First-principles data

GeSi4C5 (space group P3m1) was studied in HSE06@PBE, where its calculated largest eigenvalue gap in the neighborhood of the Fermi level equals 2.496 eV and its calculated ε(lowest unoccupied) − ε(highest occupied) equals 2.496 eV.
Within DFT (PBE), cubic ZnCd3Se4 (space group P-43m, no. 215) is found to have a calculated largest eigenvalue gap in the neighborhood of the Fermi level of 0.609 eV and a calculated ε(lowest unoccupied) − ε(highest occupied) of 0.609 eV.